DFT results

[LAK] L12 zirconium trialuminide, r2SCAN-relaxed structure: ρ₀λ product (constant mean free path approximation) = 9.79 ×10⁻¹⁶ Ω m²
[r2SCAN] Pd5Pb3 (C2/c, monoclinic), r2SCAN-optimized geometry, lattice parameters a > b > c: ρ×λ figure of merit (constant mean free path, from the isotropic average of the conductivity tensor) = 18.0 ×10⁻¹⁶ Ω m²
[PBEsol] Na2Ca2Ta3O10 (I4/mmm, tetragonal), r2SCAN-relaxed structure: ρλ along the a axis at constant λ = 33.2 ×10⁻¹⁶ Ω m², (ρ₀λ)_c, constant mean free path = 10400 ×10⁻¹⁶ Ω m², ρ×λ figure of merit (constant mean free path, from the isotropic average of the conductivity tensor) = 49.7 ×10⁻¹⁶ Ω m²
[r2SCAN] LaOs4As12 (Im-3), r2SCAN structure: ρ₀λ product (constant mean free path approximation) = 31.3 ×10⁻¹⁶ Ω m²
[PBEsol] Ti3AlC2 (P63/mmc), r2SCAN structure: ρλ along the a axis at constant λ = 14.5 ×10⁻¹⁶ Ω m², (ρ₀λ)_c, constant mean free path = 62.5 ×10⁻¹⁶ Ω m², ρ×λ figure of merit (constant mean free path, from the isotropic average of the conductivity tensor) = 19.5 ×10⁻¹⁶ Ω m²
[HSE06] hcp thallium, r2SCAN-relaxed structure: ρλ along the a axis at constant λ = 12.8 ×10⁻¹⁶ Ω m², (ρ₀λ)_c, constant mean free path = 8.78 ×10⁻¹⁶ Ω m², ρ×λ figure of merit (constant mean free path, from the isotropic average of the conductivity tensor) = 11.1 ×10⁻¹⁶ Ω m²
[PBEsol] Y2Rh3Sn5 (Cmc21, orthorhombic), structure optimized with r2SCAN, axes chosen so that b > c > a: ρλ along the a axis at constant λ = 10.7 ×10⁻¹⁶ Ω m², (ρ₀λ)_b, constant mean free path = 89.2 ×10⁻¹⁶ Ω m², (ρ₀λ)_c, constant mean free path = 36.8 ×10⁻¹⁶ Ω m², ρ×λ figure of merit (constant mean free path, from the isotropic average of the conductivity tensor) = 22.8 ×10⁻¹⁶ Ω m²
[LAK] Zr5NiSb3 (P63/mcm), r2SCAN structure: ρλ along the a axis at constant λ = 32.4 ×10⁻¹⁶ Ω m², (ρ₀λ)_c, constant mean free path = 10.1 ×10⁻¹⁶ Ω m², ρ×λ figure of merit (constant mean free path, from the isotropic average of the conductivity tensor) = 18.7 ×10⁻¹⁶ Ω m²
[r2SCAN + SOC] LaPt4In (F-43m, cubic), r2SCAN-relaxed structure: ρ₀λ product (constant mean free path approximation) = 24.1 ×10⁻¹⁶ Ω m²
[TASK] V3B2 (P4/mbm, tetragonal) (remark: not checked against measurements): ρλ along the a axis at constant λ = 17.2 ×10⁻¹⁶ Ω m², (ρ₀λ)_c, constant mean free path = 10.1 ×10⁻¹⁶ Ω m², product of bulk resistivity and electron mean free path, averaged over current directions, with constant mean free path = 13.9 ×10⁻¹⁶ Ω m²
[RPBE] tetragonal diplatinum silicide (remark: not checked against measurements): ρλ along the a axis at constant λ = 17.4 ×10⁻¹⁶ Ω m², (ρ₀λ)_c, constant mean free path = 6.47 ×10⁻¹⁶ Ω m², product of bulk resistivity and electron mean free path, averaged over current directions, with constant mean free path = 11.1 ×10⁻¹⁶ Ω m²
[TASK] D022 titanium trialuminide, Al3Ti-type structure (remark: not checked against measurements): ρλ along the a axis at constant λ = 14.0 ×10⁻¹⁶ Ω m², (ρ₀λ)_c, constant mean free path = 14.9 ×10⁻¹⁶ Ω m², product of bulk resistivity and electron mean free path, averaged over current directions, with constant mean free path = 14.3 ×10⁻¹⁶ Ω m²
[r2SCAN] cubic Laves phase TaCr2, r2SCAN-relaxed structure: ρ₀λ product (constant mean free path approximation) = 10.3 ×10⁻¹⁶ Ω m²
[r2SCAN + SOC] Na2Li5Sn4 (R-3m), r2SCAN structure: ρλ along the a axis at constant λ = 25.1 ×10⁻¹⁶ Ω m², (ρ₀λ)_c, constant mean free path = 542 ×10⁻¹⁶ Ω m², ρ×λ figure of merit (constant mean free path, from the isotropic average of the conductivity tensor) = 36.7 ×10⁻¹⁶ Ω m²
[r2SCAN + SOC] TlBi2 (P6/mmm, hexagonal), r2SCAN-relaxed structure (remark: without dispersion, so weakly bound layers or chains may lie too far apart; the lattice has imaginary phonons at 295 K in one or more functionals): ρλ along the a axis at constant λ = 14.5 ×10⁻¹⁶ Ω m², (ρ₀λ)_c, constant mean free path = 10.7 ×10⁻¹⁶ Ω m², ρ×λ figure of merit (constant mean free path, from the isotropic average of the conductivity tensor) = 13.0 ×10⁻¹⁶ Ω m²
[PBEsol] Ir6Sn5B2 (P-62m), r2SCAN structure: ρλ along the a axis at constant λ = 35.1 ×10⁻¹⁶ Ω m², (ρ₀λ)_c, constant mean free path = 21.0 ×10⁻¹⁶ Ω m², ρ×λ figure of merit (constant mean free path, from the isotropic average of the conductivity tensor) = 28.7 ×10⁻¹⁶ Ω m²